Computed values

* C22H8NiO6S12 in P2_1/c: DD-RSH-CAM calculated energy band gap 1.14 eV
* 33R-silicon carbide, -2.4% (10-10) biaxial strain: PET-OMAD-S (machine-learned potential) E(ε) − E(0) 20.28 meV/atom, average in-plane stress (tensile positive) -13.54 GPa
* KHgCl3 in Pm-3m: DFT (LDA) calculated energy band gap 0.00 eV
* ordered Ge1.5Si1.5N4 in R3, under biaxial strain of +1.5% in the (0001) plane, other dimensions fixed: PET-MAD-S 1.6+D3(BJ) (machine-learned potential) E(ε) − E(0) 8.686 meV/atom, average in-plane stress (tensile positive) 8.771 GPa